Calculated properties

PBEsol+SOC run on H2MnOCl2 (Pnma), P on the O site, 25% P doping (remark: doubtful: the moment doesn't fit the electron count, so bands are partly filled on this k-mesh) finished: cell spin magnetic moment = 20.2 Bohr magnetons, largest atomic spin magnetic moment = 4.454 Bohr magnetons, largest magnitude of the atomic orbital moment μ_L = 0.001 Bohr magnetons
DSH run on Ga2Se2Te (I41md), Ag substituting for Ga, 1 in 12 (remark: doubtful) finished: cell spin magnetic moment = 0.500 Bohr magnetons, largest atomic spin magnetic moment = 0.438 Bohr magnetons
AM05 run on Sn2TiO4 (P42/mbc), W on the Sn site, 1 out of 8 (remark: doubtful: the moment doesn't fit the electron count, so bands are partly filled on this k-mesh) finished: cell spin magnetic moment = 0.653 Bohr magnetons, largest atomic spin magnetic moment = 0.149 Bohr magnetons
DFT (LDA) run on 21R-SiC (R3m), In substituting for Si (site 5 of 7), 14.3% In (remark: doubtful) finished: cell spin magnetic moment = 0.210 Bohr magnetons, largest atomic spin magnetic moment = 0.099 Bohr magnetons
mBJ run on orthorhombic barium titanium oxide, neutral Ti-on-Ba antisite defect, 30 atoms per supercell finished: cell spin magnetic moment = 2 Bohr magnetons, largest atomic spin magnetic moment = 1.369 Bohr magnetons
DFT-PBEsol run on stannite Cu2HgSiTe4 (I-42m), Ta substituting for Hg, 1 in 5 (remark: doubtful: a missing or small moment may come from starting with too little spin, or none) finished: cell spin magnetic moment = 0.499 Bohr magnetons, largest atomic spin magnetic moment = 0.209 Bohr magnetons
DFT-PBEsol run on Pd5Au2Cu (Pbam), Ni on the Pd site (site 3 of 3), 1 out of 20 (remark: doubtful) finished: cell spin magnetic moment = 0.889 Bohr magnetons
N12 run on NiSO4 (nickel sulphate) (Cmcm), neutral interstitial Ni, 36 atoms per supercell (remark: not the ground state) finished: cell spin magnetic moment = 12 Bohr magnetons, largest atomic spin magnetic moment = 1.476 Bohr magnetons
r²SCAN+rVV10 run on SrMn2F6 (C2/m), Au on the Mn site, 1 out of 8 (remark: not the ground state) finished: cell spin magnetic moment = 34 Bohr magnetons, largest atomic spin magnetic moment = 4.337 Bohr magnetons
SCAN+rVV10 run on TlCuHfS3 (Cmcm), Br on the S site (3-fold site), 1 out of 18 (remark: doubtful) finished: cell spin magnetic moment = 0.332 Bohr magnetons, largest atomic spin magnetic moment = 0.070 Bohr magnetons
DFT-PBEsol run on TlO3Cl (R3m), neutral Tl-site vacancy, 35 atoms per supercell (remark: doubtful) finished: cell spin magnetic moment = 0.006 Bohr magnetons, largest atomic spin magnetic moment = 0.000 Bohr magnetons
DFT-PBEsol run on LiSrCrF6 (P312), neutral interstitial F, 27 atoms per supercell finished: cell spin magnetic moment = 8 Bohr magnetons, largest atomic spin magnetic moment = 2.776 Bohr magnetons